Calculated properties

1. O vacancy with added H near the amorphous SiO2/amorphous InGaZnO4 interface, 0.3 Å into the amorphous SiO2 from interface 1: r2SCAN (remark: one site in one model; a nearby site is lower; a lower state of another sort isn't counted; not checked against measurements) dissociation energy for release of a free H atom, E_F = E_CBM of a-InGaZnO4 3.48 eV
2. a-Al2O3 surface, F surface density 7.2 nm⁻², reaction Al* + 3 F* + NH3(g) → Al vacancy + AlF3(NH3)(g) at a top Al atom (originally bonded to 2 O and 2 F), 1.11 nm² cell: HSE06-D3(BJ)//r2SCAN+rVV10 (remark: not checked against measurements; one patch of a glass that a learned potential made; the surface is metastable, as it has a lower form) overall reaction energy, normalized per atom removed 1.40 eV
3. monoclinic ZrO2 in P2_1/c, monoclinic, potassium dopant on a zirconium site: HSE06 shortest K–O separation, defect charge -3 2.33 Å, displacement of K from the lattice site in charge state -3 0.12 Å
4. amorphous Ga-Zn oxide (Ga:Zn = 5:1), Ga atom (neighbours O at 1.84, 1.93, 2.10, 2.15 and 2.26 Å; H at 1.68 Å; nearest metal Ga at 2.93 Å; 1.68 Å from the defect) at interstitial H (charge -1; as H on metal; nearest metals Ga at 1.7 Å, Ga at 2.0 Å, Ga at 2.2 Å, Ga at 2.7 Å and Ga at 2.9 Å): LAK on r2SCAN geometries (remark: such values missed their lab check; a learned potential made the glass; usually not the lowest form at this charge) gallium-71 quadrupolar coupling C_Q -30.1 MHz, quadrupolar asymmetry parameter η_Q 0.69
5. amorphous Ta2O5 with 4.7 OH per nm², reaction O-H* + SiMe3(NMe2) → O-SiMe3* + HNMe2 (SiMe3(NMe2) = (dimethylamino)trimethylsilane), 1.27 nm² cell: r2SCAN+rVV10 (remark: not checked against measurements; one patch of a glass that a learned potential made; the slab has a lower form) ΔE_r for forming the adsorbed products from the non-interacting reactants -1.61 eV, reaction energy between isolated reactants and isolated products -1.13 eV, gaseous product desorption energy 0.49 eV
6. GaN, lithium dopant on a gallium site adjacent to a vacancy on the nitrogen sublattice, net spin 1 μB at charge 0 and 0 μB at charge -1, in a metastable form at charge -1: DD-r2SCAN (remark: one charge is never the lowest (negative U); such barriers missed their lab check, and real ones can be far lower) classical electron trapping barrier from configuration-coordinate potential energy curves, defect charge 0 before capture 0.34 eV, activation barrier for capture of an electron at charge 0, Marcus model 0.37 eV, ΔE_b for h⁺ capture (Marcus), initial charge state -1 0.07 eV
7. single Al vacancy at the mixed Al/Ni-terminated NiAl(211) surface (CsCl type), ideal cut: RPBE + transition-state theory with r2SCAN vibrations (remark: the same calculation in r2SCAN missed its lab check on pure metals' adatoms; a lower path may exist) base-10 logarithm of the defect diffusion coefficient (cm²/s) across [01-1] at 300 °C -15.9, base-10 logarithm of the surface mass-transport coefficient δD in cm³ s⁻¹ across [01-1] at 100 °C, stoichiometric material -39.1, base-10 logarithm of the surface mass-transport coefficient δD in cm³ s⁻¹ across [01-1] at 300 °C, stoichiometric material -28.6, base-10 logarithm of the surface mass-transport coefficient δD in cm³ s⁻¹ across [01-1] at 400 °C, stoichiometric material -25.7
8. cubic Mo3Al in Pm-3n, cubic, hydrogen in an interstitial position, another low site, H next to 4 Mo, 1.75 Å from the nearest ideal Mo site: r2SCAN H Bader charge -0.54 e, H Bader volume 3.5 Å^3
9. magnesium replacing aluminum at a Σ5 (310)[001] symmetrical tilt boundary in CsCl-structured RuAl, 1.18 solute atoms per nm²: r2SCAN nearest-neighbor Mg-Ru distance (shortest) 2.59 Å, nearest-neighbor Mg-Al distance (shortest) 2.59 Å, Mg solute Bader net charge 1.59 e, expansion normal to the boundary relative to the clean boundary 0.02 Å
10. monoclinic (P21/c) Hf0.5Zr0.5O2 with Yb on 18.8% of the cation sites and compensating vacancies on 4.69% of the O sites, stress-free, one quasi-random Hf13Zr13Yb6O61 cell: HSE06 on r2SCAN+rVV10 geometries (remark: not checked against measurements; the monoclinic phase is strongly distorted; 4f levels left out) calculated energy gap (counting any defect levels) 5.23 eV
11. BH* dissociation into B* and H* on Cl-covered Mo(110) (8.9 Cl atoms nm⁻²), 1.12 nm² cell: harmonic transition-state theory on rev-vdW-DF2 (remark: this method missed its lab check on clean surfaces' barriers; the surface itself rearranges; the layer rearranges into a higher form than its reference, and a lower one may exist; an adsorbed atom has sunk below the surface; the barrier may be too high, as the path starts above the reactants' lowest state) log10 of the reverse reaction rate per site in s⁻¹ at unit coverages and 300 °C 7.7
12. elementary step CCHCHCC* + * → CHCC* + CHC* on Ru(10-15): rev-vdW-DF2 length of the breaking C-C bond at the TS 2.06 Å, abs(ν_imag) at the TS, rigid slab 445 cm⁻¹, net Bader charge of the adsorbate at the transition state -1.47 e, ZPE(TS) − ZPE(reactant state) -0.10 eV
13. gaseous IrFCl2, name: dichlorofluoroiridium: ωB97X-D3(BJ) Hirshfeld atomic charge of Ir 0.37 e, Hirshfeld atomic charge of F -0.20 e, lowest Cl Hirshfeld atomic charge -0.09 e, most positive Hirshfeld charge on a single Cl atom -0.08 e, spin population (Hirshfeld) of the iridium atom 1.43, spin population (Hirshfeld) of the fluorine atom 0.20
14. gas-phase reaction Y(iPr-fmd)3 + H2O → Y(OH)(iPr-fmd)2 + HiPr-fmd, iPr-fmd: N,N'-diisopropylformamidinato: PBE0-D3(BJ)//ωB97M-V (remark: not checked against measurements; the saddle lies below the separated products; the reactants first form a complex; the barrier from the reactants' complex may be much higher) H_TS − ΣH(separated reactants) at 298 K, one step -43.8 kJ/mol
15. H atom loss from gas-phase Mo(O)H⁻ to give MoO⁻: ωB97M-V//ωB97X-D3(BJ) (remark: not checked against measurements; a ground state's spin is unsure) dissociation energy (T = 0 K) 3.01 eV
16. amorphous mixed oxide of indium, gallium and zinc in the atomic proportions 1:1:4, In atom (bonded to 5 O and 1 H; to 5 O without the defect; 2.05 Å from the defect) at interstitial H (charge -1; as H on metal; nearest metals In at 1.8 Å, In at 2.0 Å, Zn at 3.0 Å, Zn at 3.0 Å and Zn at 3.2 Å): HSE06 on r2SCAN geometries (remark: such values missed their lab check, which had only other elements; a learned potential made the glass; usually not the lowest form at this charge; includes a lasting rearrangement of the glass) ¹¹⁵In quadrupole coupling C_Q (eQV_zz/h) -262 MHz